DFT results

Q: What does harmonic transition-state theory on rev-vdW-DF2 give for the reaction of adsorbed MoOF4 with adsorbed AlH3 to form adsorbed AlH3F and MoOF3 on Mo(110) (remark: this method missed its lab check on barriers; a reactant or product has no intact minimum; further bonds break past the saddle)?
A: The log10 of the forward rate constant in site⁻¹ s⁻¹ at 200 °C and unit coverages is 8.4, the log10 of the forward rate constant in site⁻¹ s⁻¹ at 300 °C and unit coverages is 9.2 and the log10 of the forward rate constant in site⁻¹ s⁻¹ at 400 °C and unit coverages is 9.7.

Task: estimate the harmonic transition-state theory on RPBE//rev-vdW-DF2 result for BNB(ads) → BN(ads) + B(ads) on the Ru(10-15) surface.
Answer: log₁₀ of the forward rate constant kf (s⁻¹) at 200 °C 0.5, log₁₀ of the forward rate constant kf (s⁻¹) at 300 °C 2.7, log₁₀ of the forward rate constant kf (s⁻¹) at 400 °C 4.3 and log10(k_rev/s⁻¹) at 300 °C, per site at unit coverages 0.2